DFT results

gaseous HfCl3(NH2); PBE0-D3(BJ); molecular dipole moment: 2.62 D; E(HOMO): -8.35 eV; computed HOMO-LUMO energy gap: 6.73 eV; ZPVE: 72.9 kJ mol⁻¹; standard-state entropy at 298 K: 402 J/(mol K); harmonic vibrational frequency of the most intense IR band: 475 cm-1
gaseous Ru(CO)4(thf), thf: tetrahydrofuran; PBE0-D3(BJ); molecular dipole moment: 6.05 D; E(HOMO): -6.16 eV; computed HOMO-LUMO energy gap: 4.39 eV; ZPVE: 399.0 kJ mol⁻¹; standard-state entropy at 298 K: 538 J/(mol K); harmonic vibrational frequency of the most intense IR band: 2052 cm-1
two-atom system of uncharged C and F in free space, lowest-lying state found, taken as positive with the positive pole at F; scalar-relativistic r2SCAN; electric dipole moment at an internuclear distance of 0.25 Å: -0.99 D; electric dipole moment at an internuclear distance of 0.3 Å: -1.11 D; electric dipole moment at an internuclear distance of 0.35 Å: -2.70 D; electric dipole moment at an internuclear distance of 0.4 Å: -2.73 D; electric dipole moment at an internuclear distance of 0.45 Å: -3.08 D; electric dipole moment at an internuclear distance of 0.5 Å: -3.33 D
gaseous AlH2, name: aluminium dihydride; ωB97M-V without VV10//ωB97X-D3(BJ); electric dipole moment: 0.59 D
gaseous Al(allyl)Me2; PBE0-D3(BJ); molecular dipole moment: 0.71 D; E(HOMO): -6.56 eV; computed HOMO-LUMO energy gap: 5.97 eV; ZPVE: 370.7 kJ mol⁻¹; standard-state entropy at 298 K: 398 J/(mol K); harmonic vibrational frequency of the most intense IR band: 900 cm-1
two-atom system of uncharged V and Cu in free space, lowest-lying state found, taken as positive with the positive pole at Cu; scalar-relativistic r2SCAN; electric dipole moment at an internuclear distance of 1.1 Å: -4.62 D; electric dipole moment at an internuclear distance of 1.2 Å: -4.40 D; electric dipole moment at an internuclear distance of 1.3 Å: -4.20 D; electric dipole moment at an internuclear distance of 1.4 Å: -3.94 D; electric dipole moment at an internuclear distance of 1.5 Å: -3.66 D; electric dipole moment at an internuclear distance of 1.6 Å: -3.38 D
an isolated pair of neutral Ar and Tc atoms, lowest electronic state found, positive if the Tc end is positive; scalar-relativistic r2SCAN; electric dipole moment at an internuclear distance of 1.2 Å: 0.82 D; electric dipole moment at an internuclear distance of 1.3 Å: 0.84 D; electric dipole moment at an internuclear distance of 1.4 Å: 0.68 D; electric dipole moment at an internuclear distance of 1.5 Å: 0.46 D; electric dipole moment at an internuclear distance of 1.6 Å: 0.25 D; electric dipole moment at an internuclear distance of 1.8 Å: -0.11 D
gaseous As4, name: tetraarsenic; ωB97M-V without VV10//ωB97X-D3(BJ); electric dipole moment: 0.00 D
gaseous PtH(acac)2(OH), acac: acetylacetonate; ωB97X-D3(BJ) (remark: a species has a lower, rearranged form); electric dipole moment: 4.44 D
gaseous MoH(O)2Br; ωB97X-D3(BJ); electric dipole moment: 1.61 D
gaseous Ti(C8H11)2Cl2 (C8H11 has SMILES Cc1c[c-](C)cc1C), from the crystal with space group C2/c, 2 formula units per primitive cell; rev-vdW-DF2; electric dipole moment: 4.64 D; d_avg(Ti–Cl): 2.333 Å; d_avg(Ti–C): 2.427 Å
gaseous RhCp(chd), chd: 1,3-cyclohexadiene; PBE0-D3(BJ); molecular dipole moment: 0.32 D; E(HOMO): -5.61 eV; computed HOMO-LUMO energy gap: 5.35 eV; ZPVE: 550.3 kJ mol⁻¹; standard-state entropy at 298 K: 422 J/(mol K); harmonic vibrational frequency of the most intense IR band: 3024 cm-1
gaseous InMe2(OH2), name: aquadimethylindium; ωB97M-V without VV10//ωB97X-D3(BJ); electric dipole moment: 2.53 D
gaseous SbH2(SMe); PBE0-D3(BJ); molecular dipole moment: 1.35 D; E(HOMO): -6.81 eV; computed HOMO-LUMO energy gap: 5.71 eV; ZPVE: 138.0 kJ mol⁻¹; standard-state entropy at 298 K: 325 J/(mol K); harmonic vibrational frequency of the most intense IR band: 1928 cm-1
gaseous WF5(NMe2); PBE0-D3(BJ); molecular dipole moment: 5.42 D; E(HOMO): -8.25 eV; computed HOMO-LUMO energy gap: 4.47 eV; ZPVE: 246.9 kJ mol⁻¹; standard-state entropy at 298 K: 448 J/(mol K); harmonic vibrational frequency of the most intense IR band: 681 cm-1
gaseous Ti(NEt2)4; PBE0-D3(BJ); molecular dipole moment: 0.37 D; E(HOMO): -5.61 eV; computed HOMO-LUMO energy gap: 5.08 eV; ZPVE: 1457.2 kJ mol⁻¹; standard-state entropy at 298 K: 799 J/(mol K); harmonic vibrational frequency of the most intense IR band: 3122 cm-1
gaseous HfCl3(NEt2); PBE0-D3(BJ); molecular dipole moment: 3.71 D; E(HOMO): -7.25 eV; computed HOMO-LUMO energy gap: 5.91 eV; ZPVE: 373.5 kJ mol⁻¹; standard-state entropy at 298 K: 504 J/(mol K); harmonic vibrational frequency of the most intense IR band: 3134 cm-1
an isolated pair of neutral S and Te atoms, lowest electronic state found, positive if the Te end is positive; scalar-relativistic r2SCAN; electric dipole moment at an internuclear distance of 0.25 Å: 4.21 D; electric dipole moment at an internuclear distance of 0.3 Å: 1.74 D; electric dipole moment at an internuclear distance of 0.35 Å: 2.30 D; electric dipole moment at an internuclear distance of 0.45 Å: -2.67 D; electric dipole moment at an internuclear distance of 0.5 Å: -3.12 D; electric dipole moment at an internuclear distance of 0.6 Å: -0.63 D
gaseous OsC8F6HN2O3, the monomer of Os2(C5HF6N2)2(CO)6 (C5HF6N2 has SMILES FC(F)(F)c1cc(C(F)(F)F)[n-]n1), from the crystal with space group P-421m, 2 formula units per primitive cell; rev-vdW-DF2; electric dipole moment: 1.10 D; lowest harmonic vibrational frequency: 10 cm-1
an isolated pair of neutral Se and Pd atoms, lowest electronic state found, positive if the Pd end is positive; scalar-relativistic r2SCAN (remark: the basis may hold a barely bound electron too tightly); electric dipole moment at an internuclear distance of 0.35 Å: -1.35 D
two-atom system of uncharged Zn and Te in free space, lowest-lying state found, taken as positive with the positive pole at Te; scalar-relativistic r2SCAN; electric dipole moment at an internuclear distance of 0.3 Å: -0.82 D; electric dipole moment at an internuclear distance of 0.35 Å: -0.45 D; electric dipole moment at an internuclear distance of 0.4 Å: -1.60 D; electric dipole moment at an internuclear distance of 0.45 Å: 0.42 D; electric dipole moment at an internuclear distance of 0.5 Å: -1.02 D; electric dipole moment at an internuclear distance of 0.6 Å: -1.80 D
gaseous PH2I, name: iodophosphine; ωB97M-V without VV10//ωB97X-D3(BJ); electric dipole moment: 1.26 D
two-atom system of uncharged Fe and Sr in free space, lowest-lying state found, taken as positive with the positive pole at Sr; scalar-relativistic r2SCAN; electric dipole moment at an internuclear distance of 0.25 Å: 4.72 D; electric dipole moment at an internuclear distance of 0.3 Å: 3.02 D; electric dipole moment at an internuclear distance of 0.35 Å: 1.71 D; electric dipole moment at an internuclear distance of 0.4 Å: 3.02 D; electric dipole moment at an internuclear distance of 0.45 Å: 2.57 D; electric dipole moment at an internuclear distance of 0.5 Å: 0.30 D
an isolated pair of neutral Al and Zr atoms, lowest electronic state found, positive if the Zr end is positive; scalar-relativistic r2SCAN; electric dipole moment at an internuclear distance of 0.2 Å: -1.66 D; electric dipole moment at an internuclear distance of 0.25 Å: 0.60 D; electric dipole moment at an internuclear distance of 0.3 Å: 0.98 D; electric dipole moment at an internuclear distance of 0.35 Å: 1.76 D; electric dipole moment at an internuclear distance of 0.4 Å: 2.65 D; electric dipole moment at an internuclear distance of 0.45 Å: 3.34 D
gaseous ZrCpF3; PBE0-D3(BJ); molecular dipole moment: 3.15 D; E(HOMO): -7.89 eV; computed HOMO-LUMO energy gap: 6.97 eV; ZPVE: 237.6 kJ mol⁻¹; standard-state entropy at 298 K: 388 J/(mol K); harmonic vibrational frequency of the most intense IR band: 644 cm-1
gaseous Mo(OSi(NH2)3)(CO)2(NO); ωB97X-D3(BJ); electric dipole moment: 5.44 D
gaseous AlMe3(thf), thf: tetrahydrofuran; PBE0-D3(BJ); molecular dipole moment: 5.49 D; E(HOMO): -6.66 eV; computed HOMO-LUMO energy gap: 6.20 eV; ZPVE: 592.8 kJ mol⁻¹; standard-state entropy at 298 K: 484 J/(mol K); harmonic vibrational frequency of the most intense IR band: 731 cm-1
gaseous Mo(CH3O)Cp(CO)2; ωB97X-D3(BJ); electric dipole moment: 2.94 D
gaseous [Mg(SH)2]2; PBE0-D3(BJ); molecular dipole moment: 1.26 D; E(HOMO): -7.00 eV; computed HOMO-LUMO energy gap: 5.39 eV; ZPVE: 98.8 kJ mol⁻¹; standard-state entropy at 298 K: 462 J/(mol K); harmonic vibrational frequency of the most intense IR band: 512 cm-1
gaseous HiPr-amd, HiPr-amd: N,N'-diisopropylacetamidine, iPr-amd: N,N'-diisopropylacetamidinate; ωB97X-D3(BJ); electric dipole moment: 2.27 D
gaseous Ru(CO)4(PF3); PBE0-D3(BJ); molecular dipole moment: 0.19 D; E(HOMO): -6.98 eV; computed HOMO-LUMO energy gap: 5.42 eV; ZPVE: 115.7 kJ mol⁻¹; standard-state entropy at 298 K: 514 J/(mol K); harmonic vibrational frequency of the most intense IR band: 2137 cm-1
gaseous TaCl4(O2CH), name: tetrachloro(formato)tantalum; ωB97M-V without VV10//ωB97X-D3(BJ); electric dipole moment: 1.81 D